DFT results

bond scission in a free S(OH)2 molecule to form S(OH) and OH was studied in PBE0-D3(BJ)//ωB97X-D3(BJ) (remark: not checked against measurements), where its energy required to break the bond at T = 0 K equals 3.07 eV.
Within ωB97M-V//ωB97X-D3(BJ), the gas-phase dissociation MoCl4(NMe2) → MoCl3(NMe2) + Cl (remark: not checked against measurements) is found to have an energy required to break the bond at T = 0 K of 2.17 eV.